Crystal; Space group; Case; Theory; E_vac − EF [eV]
ReSi4V; C2/m, monoclinic; (100)-oriented surface, slab thickness = 11.6 Å; DFT (PBEsol); 4.52